Calculated properties

1. PdSn3 (Cmce), -1% biaxial strain in the (001) plane: DFT (r2SCAN) longest center-to-vertex distance in the Pd coordination polyhedron 2.945 Å, strain component in the direction normal to (001) 0.772 %
2. BaCuZn₂ (#160): MACE-MPA-0 (machine-learned potential) minimum optical phonon frequency ω_min at the Γ point (imaginary modes negative) 45.81 cm⁻¹
3. Cd₄HgZnTe₆ (#156), +3% [0001] uniaxial strain: Stillinger-Weber (force field) V/N 33.3 Å^3/atom
4. Ga3SiCP2N (Pm): DFT (PBEsol) formation enthalpy -0.19 eV/atom
5. Ba₂Sr₂TiGeS₈ (#6): hybrid DFT (HSE06) calculated energy gap 3.32 eV
6. RbBiSTe (#160): DFT (r2SCAN) compression modulus 33 GPa
7. Rb₃SbF₆ (#146), +1% (0001) biaxial strain: hybrid DFT (HSE06) calculated energy gap 5.74 eV
8. MnFeCo₃Ni₃ (#66): DFT (r2SCAN) V/N 11.2 Å^3/atom
9. FeAg₃F₇ (#65): hybrid DFT (HSE06) largest on-site spin moment 4.353 μ_B
10. Hf₄Mn (#72): rMS-RPBEl magnetization M 0.20 μB per atom
11. ordered Cs₂.₅K₀.₅P (#187): LAK (remark: doubtful: the gap is so narrow that the bands may be crossed or inverted) calculated direct band gap 0.469 eV
12. YGeNO2 (I212121), on the lattice of YTiNO2: hybrid DFT (HSE06) CBM effective mass 0.38 m₀
13. BaZrN₂ (#129), +3% strain along [001], no Poisson relaxation: DFT (r2SCAN) m_h* (harmonic average over directions) 0.551 m₀, elastic strain energy 5.964 meV per atom, uniaxial tensile stress (negative in compression) 3.582 GPa
14. GdCoGe₃ (#31): PET-OMat-S (machine-learned potential) formation enthalpy -0.49 eV/atom
15. Rb₂Sb₂OSe₃ (#1): DFT (PBEsol) (remark: without LO-TO splitting) highest Γ-point phonon frequency 567 cm⁻¹
16. Zr₆IrSb₂ (#189), +2.4% (0001) biaxial strain: DFT (r2SCAN) N(E) within ~0.2 eV of E_F 0.599 states/eV per atom, elastic strain energy 17.34 meV per atom, average in-plane normal stress (+ tensile, − compressive) 5.368 GPa
17. K₂LiAg₃V₂O₈ (#81), -1% (001) biaxial strain: DFT (r2SCAN) (remark: doubtful) m_h* (harmonic average over directions) 1.836 m₀
18. ZnO2 (Fm-3m): DFT (LDA) N(E) within ~0.2 eV of E_F 1.224 states/eV per atom, mean Fermi speed 2.881 10⁵ m/s
19. Au₂AsPO₈ (#81): MACE-MPA-0 (machine-learned potential) V/N 14.1 Å^3/atom
20. Sn3SiC6 (R3m): rev-vdW-DF2 V/N 13.3 Å^3/atom
21. In₃AlP₂Sb₂ (#35): DFT (r2SCAN) V/N 28.7 Å^3/atom
22. MoMnIrGe (#216): DFT (LDA) formation enthalpy -0.13 eV/atom
23. Ti₆CuGa₂ (#189): DFT (r2SCAN) V/N 16.1 Å^3/atom
24. S₈O (octasulfur monoxide) (#29): DFT (LDA) calculated energy gap 2.11 eV